When an O atom (bonded to 2 In and 1 Ga; 3.59 Å from the defect) at an O vacancy holding two H (charge 0; as two H on metals; the missing O was bonded to 1 In, 1 Ga and 1 Zn; nearest metals Zn at 2.6 Å, In at 2.6 Å, Ga at 2.7 Å, Zn at 2.9 Å and Zn at 3.2 Å) in amorphous InGaZnO4 of low density (5.53 g/cm³) is calculated with r2SCAN (remark: not checked against measurements; a learned potential made the glass; with the core hole its sign may differ), the ΔE_B(O 1s, initial state) with respect to the pristine-film O average is -0.34 eV and the ΔE_B(O 1s, initial state) with respect to the same site in the defect-free cell is -0.02 eV.